{"formula": "Zr₂Pd₉Zn", "sg": "P4/mmm", "xc": "r2SCAN meta-GGA", "density of states N(E) averaged over approximately EF ± 0.4 eV [states/eV per atom]": 0.461}
{"formula": "Rb₅Co₂O₄", "sg": "P1̄", "xc": "DFT (PBEsol)", "largest local magnetic moment (spin contribution) [μB]": 2.139}
{"formula": "BaPtTeO6", "sg": "P312", "case": "(11-20) surface, 7.9 Å film", "xc": "HISS", "remark": "doubtful: the cells may differ in a second way, such as a distortion that only some of them made, so their differences needn't come from the stated change", "E_vac − E_VBM [eV]": 7.24}
{"formula": "Rb₂PdO₂", "sg": "Cmc2₁", "case": "K-for-Rb substitution (4-fold site), 1/12 substitution", "xc": "DFT (PBEsol)", "energy of substitution [eV]": -0.16}
{"formula": "CuRhF₆", "sg": "R3̄", "xc": "WC", "largest local magnetic moment (spin contribution) [μB]": 0.807}
{"formula": "Zr₂PtGa₃", "sg": "P6₃/mmc", "case": "neutral Zr vacancy, simulation box of 36 atoms", "xc": "r2SCAN+SOC", "density of states N(E) averaged over approximately EF ± 0.4 eV [states/eV per atom]": 0.655}
{"formula": "Sc4Ge3", "sg": "I-43d", "case": "In substituting for Ge, 1 in 12", "xc": "r2SCAN meta-GGA", "remark": "doubtful: the average over energy may be far from the value at the Fermi level itself, and can even change the other way", "density of states N(E) averaged over approximately EF ± 0.4 eV [states/eV per atom]": 0.358}
{"formula": "Ni₂V₂O₇", "sg": "C2/m", "case": "N-for-O substitution (2-fold site), 1/21 substitution", "xc": "DFT (PBEsol)", "total spin moment ms of the cell [μB]": 11, "largest local magnetic moment (spin contribution) [μB]": 1.472}
{"formula": "MgTi₃Co₄", "sg": "R3̄m", "case": "neutral Ti vacancy (8-fold site), simulation box of 32 atoms", "xc": "DFT (PBEsol)", "density of states N(E) averaged over approximately EF ± 0.4 eV [states/eV per atom]": 0.767, "electron spin polarization in an energy window around EF [%]": 7.12, "largest local magnetic moment (spin contribution) [μB]": 0.242}
{"formula": "InAl₃N₄ (112̄0)", "sg": "R3m", "case": "slab thickness = 8.0 Å", "xc": "SevenNet-0 (machine-learned potential)", "surface energy [J/m²]": 1.52}
{"formula": "AgCu₇", "sg": "Cmmm", "case": "Au-for-Ag substitution, 1/4 substitution", "xc": "BEEF-vdW", "density of states N(E) averaged over approximately EF ± 0.4 eV [states/eV per atom]": 0.283}
{"formula": "Cd4SSe3", "sg": "C2/m", "case": "(010) surface, 7.9 Å film", "xc": "HSE12s", "computed lowest direct bandgap [eV]": 0.950}
{"formula": "MgCo₂As₂", "sg": "Fmmm", "xc": "r2SCAN meta-GGA", "remark": "doubtful", "bulk modulus K [GPa]": 116}
{"formula": "PdNi₂P", "sg": "Cmcm", "xc": "PBEsol+DMFT", "maximum long-time d-shell magnetic moment in the paramagnetic phase [μB]": 0.054, "largest unscreened (instantaneous) d-shell local moment [μB]": 0.988, "quasi-particle mass in units of the bare band mass": 1.273}
{"formula": "BaGa₄", "sg": "I4/mmm", "xc": "r2SCAN+SOC", "density of states N(E) averaged over approximately EF ± 0.2 eV [states/eV per atom]": 0.241}
{"formula": "Mg₃Y₂Cu", "sg": "P6₃/mmc", "xc": "DFT (PBEsol)", "remark": "without LO-TO splitting", "ω_max(Γ) [1/cm]": 343}